ordered PtSe0.25S0.75 (space group P-4m2) by DFT (r2SCAN) => elastic shear modulus 32 GPa, modulus of elasticity 90 GPa
Ir3Sn5 (space group P21/c) by DFT (r2SCAN) => elastic shear modulus 62 GPa, modulus of elasticity 158 GPa
CaLa4Si3O13 (space group P-3) by DFT (r2SCAN) => elastic shear modulus 54 GPa, modulus of elasticity 141 GPa
MgTiPt2 (space group Fm-3m) by DFT (r2SCAN) => elastic shear modulus 31 GPa, modulus of elasticity 89 GPa
Y2CTe (space group R-3m) by DFT (r2SCAN) => elastic shear modulus 60 GPa, modulus of elasticity 148 GPa
ScNbGe (space group I4/mmm) by DFT (r2SCAN) => elastic shear modulus 39 GPa, modulus of elasticity 105 GPa
Cu3Ga3SiSe8 (space group P-4) by DFT (r2SCAN) => elastic shear modulus 30 GPa, modulus of elasticity 78 GPa
HfSiSe (space group P4/nmm) by DFT (r2SCAN) => elastic shear modulus 45 GPa, modulus of elasticity 105 GPa